{"formula": "orthorhombic Gd7Pt2Te2", "sg": "Imm2", "xc": "r2SCAN+rVV10", "volumetric mass density [g cm⁻³]": 9.46, "decomposition energy (negative if stable) [meV atom⁻¹]": 3, "cohesive energy [eV atom⁻¹]": 5.39, "DOS at EF [per eV per atom]": 0.61}
{"formula": "orthorhombic Sr2TaO3N", "sg": "Immm", "xc": "r2SCAN+rVV10", "volumetric mass density [g cm⁻³]": 6.81, "decomposition energy (negative if stable) [meV atom⁻¹]": 45, "cohesive energy [eV atom⁻¹]": 6.46}
{"formula": "monoclinic Ba3Ti3O8", "sg": "C2/m", "xc": "r2SCAN+rVV10", "volumetric mass density [g cm⁻³]": 5.86, "decomposition energy (negative if stable) [meV atom⁻¹]": 28, "cohesive energy [eV atom⁻¹]": 6.47, "DOS at EF [per eV per atom]": 0.19}
{"formula": "Ti2MoAu", "sg": "Fm-3m", "xc": "r²SCAN", "volumetric mass density [g cm⁻³]": 10.09, "decomposition energy (negative if stable) [meV atom⁻¹]": 77, "cohesive energy [eV atom⁻¹]": 4.90, "DOS at EF [per eV per atom]": 0.98}
{"formula": "monoclinic Ba2GeP2", "sg": "P21/c", "xc": "r2SCAN+rVV10", "volumetric mass density [g cm⁻³]": 4.62, "decomposition energy (negative if stable) [meV atom⁻¹]": -33, "cohesive energy [eV atom⁻¹]": 4.19}
{"formula": "benitoite-type BaTiGe3O9", "xc": "r²SCAN", "volumetric mass density [g cm⁻³]": 4.42, "decomposition energy (negative if stable) [meV atom⁻¹]": 19, "cohesive energy [eV atom⁻¹]": 5.54}
{"formula": "KZr2(AsO4)3", "sg": "R-3c", "xc": "r²SCAN", "volumetric mass density [g cm⁻³]": 3.59, "decomposition energy (negative if stable) [meV atom⁻¹]": -39, "cohesive energy [eV atom⁻¹]": 5.34}
{"formula": "orthorhombic LiHgAsO4", "sg": "Cmcm", "xc": "r²SCAN", "volumetric mass density [g cm⁻³]": 6.42, "decomposition energy (negative if stable) [meV atom⁻¹]": 51, "cohesive energy [eV atom⁻¹]": 3.65}
{"formula": "CdInSbTe", "sg": "R3m", "xc": "r2SCAN+rVV10", "volumetric mass density [g cm⁻³]": 5.70, "decomposition energy (negative if stable) [meV atom⁻¹]": 14, "cohesive energy [eV atom⁻¹]": 2.66}
{"formula": "tetragonal Rh2CdGa", "sg": "P4/mmm", "xc": "r²SCAN", "volumetric mass density [g cm⁻³]": 10.84, "decomposition energy (negative if stable) [meV atom⁻¹]": -18, "cohesive energy [eV atom⁻¹]": 4.21, "DOS at EF [per eV per atom]": 0.32}
{"formula": "orthorhombic Mn3RuAl4", "sg": "Pmma", "xc": "r²SCAN", "volumetric mass density [g cm⁻³]": 5.65, "decomposition energy (negative if stable) [meV atom⁻¹]": 40, "cohesive energy [eV atom⁻¹]": 4.21, "DOS at EF [per eV per atom]": 0.36}
{"formula": "Hf2MoPd", "sg": "P4/mmm", "xc": "r²SCAN", "volumetric mass density [g cm⁻³]": 12.86, "decomposition energy (negative if stable) [meV atom⁻¹]": -28, "cohesive energy [eV atom⁻¹]": 6.07, "DOS at EF [per eV per atom]": 0.61}